Computed values

Calculations on host In-O bond close to the interface of an amorphous Al2O3 film on amorphous InGaZnO4 (2.0 Å into the amorphous InGaZnO4 from interface 1, total charge 0, reaction: among the atoms of In-O + HF, a step that breaks In-O, In-O, In-O, In-O, Zn-O, O-Al and O-H and forms In-O, In-O, In-F, In-O, O-Al, O-Al and O-H) with r2SCAN+rVV10 (remark: one path at one site in one model; a more direct path may be much lower; not checked against measurements) yield an E_TS − E(site⁰) − E(HF, gas) of -0.40 eV.
With r2SCAN+rVV10, we obtain for an O vacancy near the interface of SiO2 on Si(001) (0.0 Å into the Si from interface 1, total charge 0, reaction: Si-Si + HF → Si-F + H-Si) (remark: one path at one site in one model; an end point may not be fully relaxed; more than one step, with one saddle converged; not checked against measurements) an E_TS − E(site⁰) − E(HF, gas) of 1.16 eV.
With r2SCAN+rVV10, we obtain for a regular Si-Si bond near the interface of Si4O5N2 on Si(001) (0.1 Å into the amorphous Si4O5N2 from interface 2, total charge 0, reaction: Si-Si + HF → Si-F + H-Si) (remark: one path at one site in one model; not checked against measurements) an E_TS − E(site⁰) − E(HF, gas) of 1.37 eV and a formation energy of the final state from the neutral site and gas-phase HF of 0.35 eV.
Calculations on V_O near the interfaces of a HfO2/SiO2 bilayer on Si(001) (2.6 Å into the amorphous SiO2 from interface 1, the upper (001) face of Si against SiO2, total charge 0, reaction: among the atoms of Si-Si + HF, a step that breaks F-H and forms Hf-O, O-Hf, Si-H and Si-F) with r2SCAN+rVV10 (remark: one path at one site in one model; a more direct path may be much lower; not checked against measurements) yield an E_TS − E(site⁰) − E(HF, gas) of 0.76 eV.
Calculations on host Zn-O bond close to the interface of an amorphous HfO2 film on amorphous InGaZnO4 (0.4 Å into the amorphous HfO2 from interface 1, total charge 0, reaction: among the atoms of Zn-O + HF, a step that breaks Ga-O, Ga-O, Zn-O, Zn-O, O-H, Hf-O and Hf-O and forms Zn-O, O-H and Hf-O) with HSE06 (remark: one path at one site in one model; a more direct path may be much lower; more than one step, with one saddle converged; not checked against measurements) yield an E_TS − E(site⁰) − E(HF, gas) of 0.88 eV.
With r2SCAN+rVV10, we obtain for a regular Al-O bond near the interface of amorphous ZrO2 on amorphous Al2O3 (1.0 Å into the amorphous Al2O3 from interface 1, total charge 0, reaction: among the atoms of Al-O + HF, a step that breaks Zr-F, Zr-F, O-Al, O-H and Al-O and forms O-H, Al-F and Al-F) (remark: one path at one site in one model; a more direct path may be much lower; an end point may not be fully relaxed; not checked against measurements) an E_TS − E(site⁰) − E(HF, gas) of 0.91 eV.
Calculations on a regular In-O bond near the interface of amorphous SiO2 on amorphous InGaZnO4 (1.8 Å into the amorphous InGaZnO4 from interface 1, total charge 0, reaction: among the atoms of In-O + HF, a step that breaks In-O, In-O, Zn-O, Zn-F, Zn-O and O-H and forms In-O, In-F, Zn-O, Zn-O and O-H) with HISS (remark: one path at one site in one model; a more direct path may be much lower; may include a change elsewhere in the stack; not checked against measurements) yield an E_TS − E(site⁰) − E(HF, gas) of 0.91 eV.
Calculations on a regular As-As bond near the interface of Al2O3 on As-terminated In0.5Ga0.5As(001) (1.2 Å into the In0.5Ga0.5As from interface 1, the upper As-terminated (001) face of In0.5Ga0.5As against Al2O3, total charge 0, reaction: among the atoms of As-As + HF, a step that breaks As-As, Al-O and F-H and forms As-As, As-H, Al-F and Al-F) with r2SCAN+rVV10 (remark: one path at one site in one model; a more direct path may be much lower; an end point may not be fully relaxed; not checked against measurements) yield an E_TS − E(site⁰) − E(HF, gas) of -0.07 eV.
With HISS, we obtain for a regular Si-O bond near the interface of orthorhombic Hf0.5Zr0.5O2(100) on amorphous SiO2 (0.6 Å into the amorphous SiO2 from interface 1, total charge 0, reaction: among the atoms of Si-O + HF, a step that breaks Hf-O, Hf-O, Si-O, Si-F and O-H and forms Hf-O, Hf-O, Si-F, Si-O and O-H) (remark: one path at one site in one model; a more direct path may be much lower; may include a change elsewhere in the stack; more than one step, with one saddle converged; not checked against measurements) an E_TS − E(site⁰) − E(HF, gas) of 1.26 eV.
Calculations on a regular Si-N bond near the interface of Si2N2O on Si(001) (2.2 Å into the amorphous Si2N2O from interface 1, total charge 0, reaction: Si-N + HF → Si-F + H-N) with r2SCAN+rVV10 (remark: one path at one site in one model; the bonds that change differ from those named; may include a change elsewhere in the stack; more than one step, with one saddle converged; not checked against measurements) yield an E_TS − E(site⁰) − E(HF, gas) of 1.10 eV.
Calculations on host Al-O bond close to the interface of an amorphous Al2O3 film on amorphous In3GaZn2O8 (0.0 Å into the amorphous Al2O3 from interface 1, total charge 0, reaction: among the atoms of Al-O + HF, a step that breaks Zn-O, Zn-O, O-H, O-Al and Al-O and forms Ga-O, Zn-O, Zn-O, Zn-O, O-H and Al-O) with HSE06 (remark: one path at one site in one model; a more direct path may be much lower; may include a change elsewhere in the stack; not checked against measurements) yield an E_TS − E(site⁰) − E(HF, gas) of 0.72 eV.
Calculations on a regular In-O bond near the interface of amorphous HfO2 on amorphous InGaZn4O7 (0.7 Å into the amorphous InGaZn4O7 from interface 2, total charge 0, reaction: among the atoms of In-O + HF, a step that breaks Ga-F, Zn-O, Zn-O, Zn-O, O-Hf, Hf-O, Hf-O and O-H and forms Zn-F, Zn-O, Zn-O, O-Hf, O-Hf, Hf-O, Hf-O and O-H) with RPBE (remark: one path at one site in one model; a more direct path may be much lower; an end point may not be fully relaxed; may include a change elsewhere in the stack; more than one step, with one saddle converged; not checked against measurements) yield an E_TS − E(site⁰) − E(HF, gas) of 0.86 eV.
Calculations on host Zn-O bond close to the interface of an amorphous Al2O3 film on amorphous InGaZn4O7 (0.2 Å into the amorphous Al2O3 from interface 1, total charge 0, reaction: among the atoms of Zn-O + HF, a step that breaks Zn-O, O-H, O-Al, Al-O, Al-O, Al-O, Al-O and F-H and forms Ga-O, O-Al, O-Al, O-Al, Al-O, Al-F, Al-O, Al-O, Al-O, Al-F, Al-O and O-H) with r2SCAN (remark: one path at one site in one model; a more direct path may be much lower; an end point may not be fully relaxed; more than one step, with one saddle converged; not checked against measurements) yield an E_TS − E(site⁰) − E(HF, gas) of 0.46 eV.
With RPBE, we obtain for a regular Si-N bond near the interface of nitrided SiO2 on 4H-SiC(11-20) (0.8 Å into the 4H-SiC from interface 1, total charge 0, reaction: among the atoms of Si-N + HF, a step that breaks F-H and forms Si-F and N-H) (remark: one path at one site in one model; a more direct path may be much lower; not checked against measurements) an E_TS − E(site⁰) − E(HF, gas) of 2.21 eV.
With r2SCAN, we obtain for a regular Al-O bond near the interface of Al2O3 on Ga-terminated GaAs(001) (1.2 Å into the amorphous Al2O3 from interface 1, the upper cation-terminated (001) face of GaAs against Al2O3, total charge 0, reaction: Al-O + HF → Al-F + H-O) (remark: one path at one site in one model; the bonds that change differ from those named; may include a change elsewhere in the stack; not checked against measurements) an E_TS − E(site⁰) − E(HF, gas) of 0.63 eV and a formation energy of the final state from the neutral site and gas-phase HF of -0.95 eV.
Calculations on an O vacancy near the SiO2/Si0.75Ge0.25(001) interface, Si0.75Ge0.25 coherently strained to Si (0.9 Å into the Si0.75Ge0.25 from interface 1, total charge 0, reaction: Si-Si + HF → Si-F + H-Si) with r2SCAN+rVV10 (remark: one path at one site in one model; not checked against measurements) yield an E_TS − E(site⁰) − E(HF, gas) of 0.58 eV and a formation energy of the final state from the neutral site and gas-phase HF of -1.79 eV.